Calculated properties

## the reactant complex of the gas-phase protolysis AlH(CH3)2 + CH3CH(CH3)OH → AlH(CH3CH(CH3)O)(CH3) + CH4, singlet
PBE0-D3(BJ)//ωB97X-D3(BJ) results
remark: not checked against measurements
enthalpy minus the summed enthalpies of the isolated reactants, all at 298 K: -87.4 kJ/mol

## amorphous ZrSiO4, one N2 molecule, at one cell's lowest site, centred 2.47 Å from the nearest atom of the undisturbed glass, closest contact N to O 2.62 Å, at rest
r2SCAN+rVV10 results
remark: a learned potential made the glass
guest harm. vib. freq. (highest, glass fixed): 2490 cm^-1
harmonic wavenumber ν̃ of the 2nd highest guest mode in a rigid glass matrix: 250 cm^-1
harmonic vibrational frequency of the guest's 3rd highest mode with the glass atoms frozen: 220 cm^-1
ω_harm of the guest (4th highest mode, fixed host): 160 cm^-1
ω_harm of the guest (5th highest mode, fixed host): 130 cm^-1
ω_harm of the guest (6th highest mode, fixed host): 100 cm^-1

## zinc-blende GaP in F-43m, Si on Ga's site next to a vacancy of P, charge -1, spin 1/2, about C1 symmetry, nucleus: Ga with 3 P at 2.40 to 2.55 Å and 1 Ga at 2.69 Å, 3.45 Å from the atom with the most spin
PBEsol on HSE06 geometries results
remark: a lower, rearranged state exists; the isotropic part lacks core polarization
A_iso(⁶⁹Ga): 242 MHz
dipolar hyperfine coupling T(⁶⁹Ga) (A∥ = A_iso + 2T): 4.89 MHz

## initially bare bixbyite Y2O3(111), after replacing 4.6 O per nm² by S, reaction O(surface) + 1/2 S2(g) → S(surface) + 1/2 O2(g), 1.94 nm² cell
rev-vdW-DF2//r2SCAN+rVV10 results
remark: not checked against measurements; a rebuilt layer, which a real surface needn't reach
avg. reaction energy, zero to current coverage: 1.78 eV